We ran r2SCAN meta-GGA on Mn3Co3Ga2 in #47 and found that its gallium 4p occupation number per atom is 2.8 and its DOS-weighted average of E − EF over occupied Ga 4p states is -3.93 eV.
When C36H34O2 in #2 is calculated with r2SCAN+rVV10, the carbon 2p occupation number per atom is 2.8, the occupied C 2p band center relative to the valence band maximum is -5.36 eV, the hydrogen 1s occupation number per atom is 0.7, the occupied H 1s band center relative to the valence band maximum is -6.10 eV, the oxygen 2p occupation number per atom is 4.2 and the occupied O 2p band center relative to the valence band maximum is -5.26 eV.
When Rb4Ce3ThS8 in R-3m is calculated with r2SCAN+rVV10, the rubidium 4p occupation number per atom is 6.0, the DOS-weighted average of E − EF over occupied Rb 4p states is -12.78 eV, the cerium 5d occupation number per atom is 1.8, the cerium 4f occupation number per atom is 1.3, the DOS-weighted average of E − EF over occupied Ce 4f states is -1.04 eV and the thorium 6d occupation number per atom is 2.3.
When Sr2Pt4In3Sb in #115 is calculated with r2SCAN meta-GGA, the platinum 5d occupation number per atom is 9.2, the DOS-weighted average of E − EF over occupied Pt 5d states is -3.19 eV, the indium 5s occupation number per atom is 1.4, the DOS-weighted average of E − EF over occupied In 5s states is -5.92 eV, the indium 5p occupation number per atom is 2.2 and the DOS-weighted average of E − EF over occupied In 5p states is -3.10 eV.
When Cu2MnO5 in #12 is calculated with r2SCAN+U, the copper 3d occupation number per atom is 9.2, the occupied Cu 3d band center relative to the valence band maximum is -3.59 eV, the manganese 3d occupation number per atom is 4.8, the occupied Mn 3d band center relative to the valence band maximum is -4.97 eV, the oxygen 2p occupation number per atom is 4.9 and the occupied O 2p band center relative to the valence band maximum is -3.60 eV.
When LiSn2SbTe4 in #10 is calculated with r2SCAN+rVV10, the tin 5s occupation number per atom is 1.9, the DOS-weighted average of E − EF over occupied Sn 5s states is -6.33 eV, the tin 5p occupation number per atom is 2.0, the antimony 5s occupation number per atom is 1.9, the DOS-weighted average of E − EF over occupied Sb 5s states is -9.30 eV and the antimony 5p occupation number per atom is 2.8.
We ran r2SCAN+U on cobaltomenite (CoSeO3·2H2O) and found that its oxygen 2p occupation number per atom is 5.0 and its occupied O 2p band center relative to the valence band maximum is -3.79 eV.
When Nb2Si in I4/mcm is calculated with r2SCAN meta-GGA, the niobium 4d occupation number per atom is 4.3, the DOS-weighted average of E − EF over occupied Nb 4d states is -2.32 eV, the silicon 3p occupation number per atom is 2.8 and the DOS-weighted average of E − EF over occupied Si 3p states is -3.94 eV.
We ran r2SCAN meta-GGA on CaPdIn3 in Pnma and found that its palladium 4d occupation number per atom is 9.4, its DOS-weighted average of E − EF over occupied Pd 4d states is -3.42 eV, its indium 5s occupation number per atom is 1.2, its DOS-weighted average of E − EF over occupied In 5s states is -5.57 eV, its indium 5p occupation number per atom is 2.2 and its DOS-weighted average of E − EF over occupied In 5p states is -2.84 eV.
When Y6NiRu5 in #71 is calculated with r2SCAN meta-GGA, the yttrium 4d occupation number per atom is 2.1, the DOS-weighted average of E − EF over occupied Y 4d states is -1.86 eV, the nickel 3d occupation number per atom is 8.9, the DOS-weighted average of E − EF over occupied Ni 3d states is -1.65 eV, the ruthenium 4d occupation number per atom is 7.5 and the DOS-weighted average of E − EF over occupied Ru 4d states is -1.48 eV.
When La2Ru2Ir3B4 in #69 is calculated with r2SCAN meta-GGA, the iridium 5d occupation number per atom is 7.8, the DOS-weighted average of E − EF over occupied Ir 5d states is -3.54 eV, the boron 2p occupation number per atom is 2.4 and the DOS-weighted average of E − EF over occupied B 2p states is -4.01 eV.
When IrV5Te12 in #8 is calculated with r2SCAN+rVV10, the iridium 5d occupation number per atom is 8.1, the DOS-weighted average of E − EF over occupied Ir 5d states is -3.08 eV, the vanadium 3d occupation number per atom is 3.9, the DOS-weighted average of E − EF over occupied V 3d states is -1.73 eV, the tellurium 5s occupation number per atom is 1.9 and the DOS-weighted average of E − EF over occupied Te 5s states is -11.23 eV.
When La6Ag5 in #71 is calculated with r2SCAN meta-GGA, the lanthanum 5d occupation number per atom is 2.2, the DOS-weighted average of E − EF over occupied La 5d states is -1.53 eV, the lanthanum 4f occupation number per atom is 0.1, the DOS-weighted average of E − EF over occupied La 4f states is -1.34 eV, the silver 4d occupation number per atom is 9.7 and the DOS-weighted average of E − EF over occupied Ag 4d states is -5.12 eV.
We ran r2SCAN meta-GGA on Ag2Au3Ga in #15 and found that its gallium 4p occupation number per atom is 2.5 and its DOS-weighted average of E − EF over occupied Ga 4p states is -3.92 eV.
We ran r2SCAN+rVV10 on La2TeI2 in #166 and found that its lanthanum 5d occupation number per atom is 2.2, its lanthanum 4f occupation number per atom is 0.2, its DOS-weighted average of E − EF over occupied La 4f states is -2.26 eV, its tellurium 5s occupation number per atom is 1.5, its DOS-weighted average of E − EF over occupied Te 5s states is -12.37 eV and its tellurium 5p occupation number per atom is 4.2.
We ran r2SCAN meta-GGA on HfNiAs in #187 and found that its arsenic 4p occupation number per atom is 3.8 and its DOS-weighted average of E − EF over occupied As 4p states is -4.87 eV.
When ZnAl4 in #87 is calculated with r2SCAN meta-GGA, the zinc 3d occupation number per atom is 9.9, the DOS-weighted average of E − EF over occupied Zn 3d states is -7.92 eV, the aluminum 3p occupation number per atom is 2.3 and the DOS-weighted average of E − EF over occupied Al 3p states is -4.50 eV.
We ran r2SCAN meta-GGA on Ca8La in #139 and found that its lanthanum 5d occupation number per atom is 3.1, its DOS-weighted average of E − EF over occupied La 5d states is -0.68 eV and its lanthanum 4f occupation number per atom is 0.038.
We ran r2SCAN+rVV10 on Ag2MnGeTe4 in #31 and found that its silver 4d occupation number per atom is 9.9, its occupied Ag 4d band center relative to the valence band maximum is -4.06 eV, its manganese 3d occupation number per atom is 5.4, its occupied Mn 3d band center relative to the valence band maximum is -3.47 eV, its germanium 4s occupation number per atom is 1.4 and its occupied Ge 4s band center relative to the valence band maximum is -9.69 eV.
We ran r2SCAN+U on MnO(SO4) in #2 and found that its manganese 3d occupation number per atom is 4.8, its occupied Mn 3d band center relative to the valence band maximum is -3.99 eV, its sulfur 3p occupation number per atom is 1.2, its occupied S 3p band center relative to the valence band maximum is -6.91 eV, its oxygen 2p occupation number per atom is 4.8 and its occupied O 2p band center relative to the valence band maximum is -3.44 eV.
We ran r2SCAN+rVV10 on Rb2NaTaSe4 in #70 and found that its rubidium 4p occupation number per atom is 6.0, its occupied Rb 4p band center relative to the valence band maximum is -10.93 eV, its tantalum 5d occupation number per atom is 3.7, its selenium 4p occupation number per atom is 4.8 and its occupied Se 4p band center relative to the valence band maximum is -1.63 eV.
We ran r2SCAN meta-GGA on Cu8Sn in #139 and found that its copper 3d occupation number per atom is 9.8, its DOS-weighted average of E − EF over occupied Cu 3d states is -3.16 eV, its tin 5s occupation number per atom is 1.5, its DOS-weighted average of E − EF over occupied Sn 5s states is -8.20 eV, its tin 5p occupation number per atom is 3.4 and its DOS-weighted average of E − EF over occupied Sn 5p states is -4.36 eV.
We ran r2SCAN+rVV10 on K2InCl4F in P4/mmm and found that its chlorine 3p occupation number per atom is 5.6, its occupied Cl 3p band center relative to the valence band maximum is -1.14 eV, its fluorine 2p occupation number per atom is 5.6 and its occupied F 2p band center relative to the valence band maximum is -3.36 eV.
When Au2Ga3 in #164 is calculated with r2SCAN meta-GGA, the gold 5d occupation number per atom is 9.5, the DOS-weighted average of E − EF over occupied Au 5d states is -5.43 eV, the gallium 4s occupation number per atom is 1.3, the DOS-weighted average of E − EF over occupied Ga 4s states is -6.11 eV, the gallium 4p occupation number per atom is 2.0 and the DOS-weighted average of E − EF over occupied Ga 4p states is -4.18 eV.